With MS-B86bl, we obtain for TaMo3S5Te3 (Pm) (remark: doubtful: it includes the strain energy of another functional's geometry) an E_f of -0.60 eV atom⁻¹. With GFN1-xTB (tight binding), we obtain for Pb4SSe2Te (P2/m) a volume per atom of 26.3 Å3/atom. Calculations on MoCoGaC (P-6m2) with r²SCAN yield a volume per atom of 11.8 Å3/atom. Calculations on BaSrCdLaTe4 (P2/m) with HSE yield a mean density of states in a window of roughly ±0.2 eV centred on E_F of 0.467 states/eV per atom, a Hill-averaged shear modulus G_H of 16.52 GPa, a polycrystalline Young's modulus (Hill) of 42.49 GPa, a Poisson's ratio (Voigt–Reuss–Hill average) of 0.286, a polycrystalline longitudinal elastic wave velocity v_l of 3.117 km/s and a polycrystalline transverse sound velocity of 1.706 km/s. With r²SCAN, we obtain for Zr6FeCd5 (Immm) (pressure: 2 GPa) an a-axis length of 4.834 Å, a b lattice parameter of 7.027 Å, a lattice parameter c of 14.31 Å, a calculated density of 7.962 g/cc, an average nearest-neighbour interatomic distance of 2.835 Å and a shortest bond length from Zr to its first coordination sphere of 2.671 Å. Calculations on CoNi2 (Cmcm) with HSE yield an E_f of -0.12 eV atom⁻¹. Calculations on InSb5Te9 (P3m1) with r2SCAN+D3(BJ) yield a volume per atom of 32.5 Å3/atom. Calculations on B2PAs (R3m) (biaxially strained by +2.4% in the (10-10) plane) with HSE yield a calculated direct band gap of 3.391 eV and a harmonic average of the effective mass of holes over crystal directions of 0.252 m_e. Calculations on CoB (Pnma) (+4.5% shear strain between [100] and [010]) with PET-MAD-S 1.6 (machine-learned potential) yield an energy difference ΔE with respect to the unstrained lattice of 8.703 meV per atom and a τ_shear of 8.241 GPa. Calculations on Sb4MnSe8 (R-3m) (biaxially strained by +1.6% in the (0001) plane) with r²SCAN yield a volume per atom of 26.8 Å3/atom. With HISS, we obtain for CaPb2S3 (P-3m1) a calculated energy gap of 1.89 eV. Calculations on HfZrTiN2 (Cm) with GGA-PBEsol yield a calculated energy gap of 0.00 eV. Calculations on RbCaVI2Cl4 (C2) ((001)-layered antiferromagnetic order) with r²SCAN (remark: doubtful: it includes the strain energy of another functional's geometry) yield an energy relative to the solution obtained from ferromagnetic initial spins of -0.69 meV per V atom. With DFT-LDA, we obtain for Ti3Sn (Pm-3m) (biaxially strained by +2.4% in the (110) plane) a volume per atom of 17.4 Å3/atom. With GGA-PBEsol, we obtain for Ti2Au3 (Cmcm) a net spin moment of 0.27 μ_B/atom. Calculations on Sc3NiZn2 (P-3m1) (pressure: 12 GPa) with vdW-DF2 yield a volume per atom of 16.5 Å3/atom.